Calculated properties

* Pd3Te4 in R-3m: r2SCAN+rVV10 shear modulus G 25 GPa, elastic modulus 67 GPa
* TeZr3 in I-4: r2SCAN+rVV10 atomic volume 22.8 Å³/atom
* Al31GaSi16Te16 in P2: HSEsol formation energy from the elements -0.19 eV per atom
* SSb2Te2(100) surface in Pnma: band alignment in G0W0 (on r2SCAN's bands) G₀W₀ ionization energy (IE) of the lowest-energy facet 5.28 eV, electron affinity from one-shot GW 4.60 eV